Simulation summary

| Compound | System | Functional | Remark | Force pulling the departing fragment back (at 10.41 fs) [eV/Å] | Force pulling the departing fragment back (at 22.27 fs) [eV/Å] | Force pulling the departing fragment back (at 35.43 fs) [eV/Å] | Force pulling the departing fragment back (at 47.62 fs) [eV/Å] | Force pulling the departing fragment back (at 64.22 fs) [eV/Å] | Force pulling the departing fragment back (at 85.56 fs) [eV/Å] |
|---|---|---|---|---|---|---|---|---|---|
| (-111) surface of monoclinic HfO2, originally clean, then Cl-substituted (O replaced by 2 Cl, 3.1 per nm²) | recoil ejection of Hf from the surface, kick along the outward normal to the Hf atom, which has 5 Hf-O and 1 Hf-Cl bonds to the surface and lies 2.63 Å below the highest atom, 1.31 nm² cell at 0 K, one trajectory after a recoil of 22.56 eV, the departing fragment being the kicked atoms with any ligands that hung on them, less any that have broken away | r2SCAN molecular dynamics | may be off, as the trajectory didn't conserve energy well | 5.87 | 6.98 | 6.63 | 6.56 | 7.01 | 2.51 |